First-principles data

## C on O's site near the interface of amorphous Al2O3 on β-Ga2O3(-201), depth 3.4 Å in β-Ga2O3 (from interface 1)
HISS results
remark: one site in one model; a metastable level in HSE06; includes a wider rearrangement of the stack; an unsure charge correction; its depth differs with its charge; the same calculation in HSE06 missed its lab check
transition level above valence band of β-Ga2O3 (+4/+3): 3.68 eV

## oxygen vacancy (V_O) in the vicinity of the β-Ga2O3(010)/amorphous SiO2 interface, 5.8 Å from interface 1 in a-SiO2, coordinated by 2 Si
TASK results
remark: one site in one model; includes a wider rearrangement of the stack; not converged with the cell's size; the same calculation in HSE06 missed its lab check
transition level above valence band of β-Ga2O3 (+2/0): 1.70 eV